Calculated properties

compound  symmetry  method  shortest bond length from Te to its first coordination sphere [Å]  longest Te–X distance (X = first-shell neighbor) [Å]
CdMg3ZnS2Te3  Cm, No. 8  r²SCAN  2.657  2.830